{"formula": "CdHg2ZnTe3S", "sg": "Cm", "xc": "HSE06", "hole effective mass mh* harmonically averaged over directions [m_0]": 0.155, "alloy formation enthalpy from the Cm parent compounds CdHg2ZnTe4 and CdHg2ZnS4 [meV per atom]": 28.52}